First-principles data

tetragonal BaTiO3 [P4mm] / r²SCAN / net magnetization 0.00 Bohr magnetons per atom
Zn2Ni11O13 [Immm], neutral O vacancy, O-rich / r2SCAN+U / E_f 4.64 eV